compound, system, theory, remark, ground-state q_Bader(Br) [e], "Br Bader charge (core-hole state, incl. hole charge) [e]", extra electrons in the adsorbate's Bader volumes with the core hole relative to the ground state (overestimate of charge transfer)
clean InP(110), "Br atom (bonded to In of the surface) of reacted HBr (split into Br (on In) and H (on P)), at a coverage of 0.68/nm²", r2SCAN on r2SCAN+rVV10 geometries, other products may be lower, -0.61, 0.08, 0.32